{"formula": "InTlCs2F6", "sg": "No. 225", "xc": "PBEsol+D3(BJ)", "remark": "doubtful: the cell and its end members may not have kept one structure", "mixing enthalpy with respect to Fm-3m CsTlF3 and Fm-3m CsInF3 [meV per atom]": -153.9}